Calculated properties

orthorhombic Cl4 Na2 Zn1 [Cmmm] by GGA-PBEsol (remark: without LO-TO splitting) → top optical phonon 232 cm-1
tetragonal Au2 Ca1 Mg2 [I4/mmm] by PET-MAD-S 1.6 (machine-learned potential) (remark: without LO-TO splitting) → top optical phonon 302 cm-1
tetragonal Ag1 Mg1 Na1 S4 Sn1 [I-4], uniaxial strain ε = +2.4% along [001] by r²SCAN (remark: without LO-TO splitting) → top optical phonon 348 cm-1
tetragonal Be1 Cu2 S4 Sn1 [I-42m] by GGA-PBEsol (remark: without LO-TO splitting) → top optical phonon 562 cm-1